DFT results

Within DFT (r2SCAN), the point defect Sr_Y in bixbyite Y2O3 (at the 8a Wyckoff position with 6 O nearest neighbours, average distance 2.28 Å) is found to have a number of unpaired electrons in the 0 charge state of 1 and a number of unpaired electrons in the -1 charge state of 0.0.
The point defect Ga_Ge in tetragonal GeO2 was studied in DFT (r2SCAN), where its number of unpaired electrons in the 0 charge state equals 1 and its number of unpaired electrons in the -1 charge state equals 0.0.